First-principles data

Crystal & Symmetry & Method & Result \\
\hline
PdPtFe5Mn & Amm2, no. 38 & OFR2 & DOS near EF (about ±0.4 eV) 0.747 states/eV per atom; degree of spin polarisation around EF -51.05 %; largest local spin magnetic moment μ_spin 3.630 μB \\
Ga4YLaCa2Si2Ge2 & C2/m, no. 12 & SG4 & DOS near EF (about ±0.4 eV) 0.359 states/eV per atom \\